Computed values

Nb₄W₂C₅Si [P3m1] by DFT (r2SCAN) -> formation energy -0.23 eV/atom
ordered Sc₀.₇₅In₀.₂₅N [Pmmm] by DFT (PBEsol) -> volume 11.5 Å³/atom